Computed values

1. amorphous InGaZnO4 (cooled at 3 K/ps), In atom (bonded to 5 O and 1 H; to 6 O without the defect; 1.99 Å from the defect) at an O vacancy holding two H (charge +2; as one H on metal and a hydroxyl; the missing O was bonded to 3 In and 1 Zn; nearest metals In at 2.1 Å, In at 2.1 Å, In at 2.6 Å, Zn at 2.7 Å and Ga at 3.2 Å): HSE06 on r2SCAN geometries (remark: such values missed their lab check, which had only other elements; a learned potential made the glass) ¹¹⁵In C_Q -142 MHz
2. amorphous In2O3, In atom (bonded to 6 O at 2.07 to 2.37 Å), defect-free, quenched sample 2: r2SCAN meta-GGA (remark: such values missed their lab check, which had only other elements; a learned potential made the glass) ¹¹⁵In C_Q 122 MHz, quadrupolar asymmetry parameter ηQ 0.14
3. amorphous oxide with a metal composition of In:Ga:Zn = 4:1:1, In atom (bonded to 5 O and 1 H; to 5 O without the defect; 2.23 Å from the defect) at an O vacancy holding one H (charge -1; as H on metal; the missing O was bonded to 4 In; nearest metals In at 1.8 Å, In at 2.0 Å, In at 2.6 Å, In at 2.8 Å and In at 3.4 Å): LAK on r2SCAN geometries (remark: such values missed their lab check, which had only other elements; a learned potential made the glass; it may ionize in a larger cell; metals trap two of the electrons, and in HSE06 such forms are almost never as stable as charge +1) ¹¹⁵In C_Q -207 MHz
4. amorphous oxide with a metal composition of In:Ga:Zn = 3:1:2, In atom (bonded to 6 O at 2.02 to 2.52 Å), defect-free, melt-quenched sample 1: r2SCAN meta-GGA (remark: such values missed their lab check, which had only other elements; a learned potential made the glass) ¹¹⁵In C_Q -254 MHz, quadrupolar asymmetry parameter ηQ 0.40
5. amorphous oxide with a metal composition of In:Ga:Zn = 2:1:1, In atom (bonded to 6 O at 2.06 to 2.25 Å), defect-free, melt-quenched sample 6: HSE06 on r2SCAN geometries (remark: such values missed their lab check, which had only other elements; a learned potential made the glass) ¹¹⁵In C_Q -272 MHz